DFT results

Formula & Symmetry & System & Functional & Remark & Stretching force constant between W and C (the 4 nearest C) [eV/Å²] \\
\hline
3C-silicon carbide & F-43m, no. 216 & W incorporated on the Si sublattice, neutral charge state, spin magnetic moment 2 μ$_{B}$ & GGA-PBEsol & from a small supercell, whose images affect the defect strongly; the force constants are rough; sensitive to a small gap between the defect's levels & 13.5 \\